DFT results

Task: estimate the r²SCAN+U result for AlMnO4Sc in R3m.
Answer: energy gain of the lowest magnetic state found (collinear or noncollinear) over the trial's own order 11.1 meV per magnetic atom, frozen-geometry noncollinear (NCL) energy gain 14.4 meV per magnetic atom, ∠(Si, Sj) for the closest spins that are neither parallel nor antiparallel 120 degrees, noncollinear stabilization energy relative to the most stable collinear configuration 11.1 meV per magnetic atom, noncoplanar stabilization energy relative to the most stable coplanar or collinear spin configuration 0.0 meV per magnetic atom and stabilization energy of the lowest collinear or noncollinear state relative to the ferromagnet 123 meV per magnetic atom

Q: What does r2SCAN give for CoHMnO4 in P21?
A: The mass per unit volume is 5.43 g/cm3, the formation energy with respect to competing phases is 33 meV atom⁻¹ and the cohesive energy (E_coh) is 4.63 eV/atom.

Task: estimate the PBE0 result for HeO2Si in R32.
Answer: atomic volume 12.6 A^3/atom

Q: What does HSE06 give for B2MoO6 in Pmn21?
A: The computed smallest direct gap is 4.73 eV.